{"compound": "ordered In0.5Al0.5N (11-20) surface", "space_group": "P3m1, trigonal", "system": "5.0 Å film", "method": "HSE06@PBE", "ionisation energy [eV]": 5.94}
{"compound": "Sb3GaSe2S2Te2", "space_group": "Cm, monoclinic", "method": "r2SCAN+D3(BJ)", "crystallographic density D_x [g cm⁻³]": 5.558, "average nearest-neighbor distance [angstrom]": 2.645, "lattice constant a [angstrom]": 18.82, "b [angstrom]": 3.966, "lattice constant c [angstrom]": 7.325, "conventional unit cell angle β [deg]": 94.55}
{"compound": "Cr (chromium metal)", "space_group": "Im-3m, cubic", "system": "(001) face, 9.8 Å film", "method": "r2SCAN", "remark": "doubtful", "density of electronic states g(E) within roughly 0.2 eV on either side of the Fermi level [states/eV per atom]": 0.325, "spin polarization P close to the Fermi level [%]": 30.66, "highest spin moment of any atom [Bohr magnetons]": 3.027}
{"compound": "HfPtS2Te2", "space_group": "Pm", "method": "LDA", "density of electronic states g(E) within roughly 0.2 eV on either side of the Fermi level [states/eV per atom]": 0.199}